With r2SCAN-L, we obtain for SnHgS2(110) surface (space group P-1) (9.2 Å thick layer) (remark: doubtful: it includes the strain energy of another functional's geometry) a surface energy of 0.2 J m-2.

Calculations on Ca4ZnAl(110) surface (space group P4/mmm) (10.4 Å thick layer) with DFT (LDA) (remark: doubtful: it includes the strain energy of another functional's geometry) yield a surface energy of 0.7 J m-2.

With r2SCAN+SOC, we obtain for the (110) surface of MgScZr2 (space group P4mm) (8.9 Å film) (remark: doubtful: it includes the strain energy of another functional's geometry) a surface energy of 1.4 J m-2.

With MACE-MPA-0 (machine-learned potential), we obtain for CdZnO2(100) surface (space group Pna21) (14.7 Å thick layer) a surface energy of 0.7 J m-2.

With PET-MAD-S 1.6 (machine-learned potential), we obtain for the (11-20) surface of Hf2PSe (space group R3m) (3.6 Å film) a surface energy of 1.3 J m-2.

Calculations on the (0001) surface of In2Se (space group P63/mmc) (11.3 Å film) with DFT-PBEsol yield a surface energy of 0.3 J m-2.

Calculations on Sc5In2Al(100) surface (space group I4/mmm) (8.9 Å thick layer) with hybrid DFT (HSE06) (remark: doubtful: it includes the strain energy of another functional's geometry) yield a surface energy of 1.1 J m-2.

Calculations on the (111) surface of Ir6Al2B (space group Fm-3m) (13.6 Å film) with PET-OMAD-S (machine-learned potential) yield a surface energy of 2.2 J m-2.

With PET-OMat-S (machine-learned potential), we obtain for the (110) surface of Ti4RuCoCu2 (space group P4mm) (6.5 Å film) a surface energy of 1.8 J m-2.

With PET-MAD-S 1.6 (machine-learned potential), we obtain for Nb5GaSn2(001) surface (space group C2/c) (11.5 Å thick layer) a surface energy of 2.0 J m-2.

With DFT (r2SCAN), we obtain for La3Cr2N6(101) surface (space group I4/mmm) (7.5 Å thick layer) (remark: doubtful) a surface energy of 1.1 J m-2.

With DFT (r2SCAN), we obtain for Rb2N3I(100) surface (space group P4/mbm) (12.4 Å thick layer) a surface energy of 0.2 J m-2.

Calculations on TiIr(010) surface (space group Cmcm) (8.2 Å thick layer) with DFT-PBEsol (remark: doubtful: the cells may differ in a second way, such as a distortion that only some of them made, so their differences needn't come from the stated change) yield a surface energy of 2.6 J m-2.

Calculations on La2Ni2In(100) surface (space group P4/mbm) (3.8 Å thick layer) with DFT-PBEsol yield a surface energy of 1.1 J m-2.

Calculations on the (010) surface of VMo2 (space group Cmcm) (6.5 Å film) with DFT (r2SCAN) yield a surface energy of 3.2 J m-2.

With PET-OMat-S (machine-learned potential), we obtain for Sc4PdNi3(10-10) surface (space group R-3m) (5.2 Å thick layer) a surface energy of 1.3 J m-2.

With DFT (LDA), we obtain for CaSnF6(001) surface (space group Fm-3m) (12.7 Å thick layer) (remark: doubtful: it includes the strain energy of another functional's geometry) a surface energy of 0.4 J m-2.

With DFT (r2SCAN), we obtain for Sc2S3(010) surface (space group Fddd) (7.7 Å thick layer) a surface energy of 0.6 J m-2.

Calculations on AlAsO4(100) surface (space group P21) (8.9 Å thick layer) with DFT (r2SCAN) (remark: doubtful: a missing or small moment may come from starting with too little spin, or none) yield a surface energy of 2.1 J m-2.

Calculations on Ca4Pt3(10-11) surface (space group R-3m) (8.3 Å thick layer) with DFT-PBEsol yield a surface energy of 0.9 J m-2.

With DFT-PBEsol, we obtain for BaBiS2F(100) surface (space group P4/nmm) (6.3 Å thick layer) a surface energy of 0.6 J m-2.

With DFT (r2SCAN), we obtain for Rh(001) surface (13.2 Å thick layer) a surface energy of 2.6 J m-2.

Calculations on HfZrSn2S8(100) surface (space group I-4m2) (12.5 Å thick layer) with hybrid DFT (HSE06) yield a surface energy of 0.3 J m-2.

Calculations on SrAgAl2Si(100) surface (space group Imm2) (8.4 Å thick layer) with r2SCAN+SOC yield a surface energy of 1.0 J m-2.

With AM05, we obtain for La5FeAg2(010) surface (space group Pbam) (6.1 Å thick layer) (remark: doubtful: it includes the strain energy of another functional's geometry) a surface energy of 0.9 J m-2.

With DFT (r2SCAN), we obtain for In2Al2N3P(11-20) surface (space group P3m1) (5.1 Å thick layer) a surface energy of 0.8 J m-2.

With PET-OMat-S (machine-learned potential), we obtain for Cd2Zn3S2Te3(11-20) surface (space group R3m) (8.4 Å thick layer) a surface energy of 0.2 J m-2.

Calculations on the (100) surface of Rh2In2Sn (space group P4/mbm) (3.5 Å film) with r2SCAN+SOC (remark: doubtful: it includes the strain energy of another functional's geometry) yield a surface energy of 1.3 J m-2.

With DFT (r2SCAN), we obtain for Zr2BTe(11-20) surface (space group P63/mmc) (5.4 Å thick layer) a surface energy of 1.8 J m-2.

With MACE-MPA-0+D3(BJ) (machine-learned potential), we obtain for Sc6TeO12(11-20) surface (space group R-3) (9.2 Å thick layer) a surface energy of 1.6 J m-2.

Calculations on Mg4MnSTe4(100) surface (space group I-4) (4.9 Å thick layer) with DFT-PBEsol yield a surface energy of 0.5 J m-2.

Calculations on the (100) surface of CsRbPdS2 (space group Imm2) (11.0 Å film) with DFT-PBEsol yield a surface energy of 0.7 J m-2.